Q: What does HSE06 give for Cu on Si's site in 4H-SiC (P63mc) (4H polytype, charge +1, spin 1, on the hexagonal site of Si, about C1 symmetry, nucleus: C with 3 Si at 1.88 to 1.90 Å and 1 Cu at 2.02 Å, 3.27 Å from the atom with the most spin)?
A: The principal ¹³C hyperfine value (smallest in size) is -0.69 MHz, the principal ¹³C hyperfine value (middle in size) is 4.11 MHz, the principal ¹³C hyperfine value (largest in size) is 11.4 MHz and the core-polarization part of the isotropic ¹³C hyperfine coupling is -3.31 MHz.